Simulation summary

Task: estimate the r2SCAN result for Ge3SeTe2 in P3m1 (-1.2% biaxial strain in the (0001) plane) (remark: without LO-TO splitting).
Answer: highest phonon wavenumber at q = 0 (without LO–TO splitting) 200 1/cm

Q: What does mBJ give for CdHgZn4S6 in P3m1?
A: The calculated bandgap is 1.99 eV.

Task: estimate the LDA result for CaCd<sub>2</sub>GeSi in I4mm.
Answer: average DOS within approximately ±0.2 eV of the Fermi level 0.391 states/eV per atom

Q: What does r²SCAN-L give for Cu<sub>2</sub>ZnPbO<sub>4</sub> in C2/m?
A: The average DOS within approximately ±0.2 eV of the Fermi level is 0.323 states/eV per atom.

Task: estimate the PBEsol result for ScHf<sub>2</sub>N<sub>2</sub> in Immm.
Answer: calculated bandgap 0.00 eV

Q: What does DD-PBE0 give for AlBr<sub>2</sub>I in P-1 (at a pressure of 6 GPa)?
A: The calculated minimum vertical band gap is 4.432 eV.

Q: What does r2SCAN give for Ag2HgSnSSe3 in Cm, #8 (remark: without LO-TO splitting)?
A: The highest phonon wavenumber at q = 0 (without LO–TO splitting) is 314 1/cm.

Task: estimate the r2SCAN result for Ti<sub>3</sub>AlC<sub>2</sub>N<sub>2</sub> in P3m1.
Answer: mean atomic volume 11.3 Å³/atom

Task: estimate the optB86b-vdW result for epsilon-Cu3Sn in Pmmn (+1.6% biaxial strain in the (001) plane, other dimensions held).
Answer: average DOS within approximately ±0.2 eV of the Fermi level 0.268 states/eV per atom

Q: What does r²SCAN+rVV10 give for BaIr<sub>2</sub>Ru in R3m (same cell size and shape as BaIr<sub>2</sub>Ni)?
A: The average DOS within approximately ±0.2 eV of the Fermi level is 1.175 states/eV per atom and the mean carrier speed at the Fermi energy is 2.557 10⁵ m/s.

Task: estimate the PBEsol result for Mg<sub>2</sub>Zr<sub>2</sub>Hg in I4/mmm.
Answer: average DOS within approximately ±0.2 eV of the Fermi level 0.907 states/eV per atom

Q: What does MACE-MPA-0 (machine-learned potential) give for Ca<sub>2</sub>SnSe<sub>3</sub> in P-3m1?
A: The shear modulus (VRH average) is 28.17 GPa, the Hill-averaged Young's modulus is 70.58 GPa, the elastic tensor component C<sub>11</sub> is 81.90 GPa, the elastic tensor component C<sub>12</sub> is 25.28 GPa, the elastic tensor component C<sub>13</sub> is 33.66 GPa and the elastic tensor component C<sub>33</sub> is 79.44 GPa.

Q: What does HSE06 give for Ga<sub>2</sub>Al<sub>4</sub>AsSb<sub>5</sub> in P3m1?
A: The mean atomic volume is 28.1 Å³/atom.

Q: What does LDA give for InZr<sub>2</sub>Ti in P4/mmm?
A: The average DOS within approximately ±0.2 eV of the Fermi level is 0.895 states/eV per atom and the mean carrier speed at the Fermi energy is 3.042 10⁵ m/s.

Task: estimate the rMGGAC result for Al<sub>5</sub>N<sub>2</sub>P<sub>2</sub>Sb in R3m (ε_[11-20] = +2.25%, uniaxial).
Answer: average DOS within approximately ±0.2 eV of the Fermi level 0.128 states/eV per atom

Q: What does PBEsol give for Na2CaSnSTe3 in Cm (remark: doubtful)?
A: The static k value is 8.1.